- germanium(II) oxide [I4/m]: rev-vdW-DF2 electron band mass 0.78 m_e